Calculated properties

Within HISS, CoNiCu₂(11-20) (space group R3m, No. 160) (d_slab = 5.0 Å) is found to have a net moment of 0.71 μB per atom.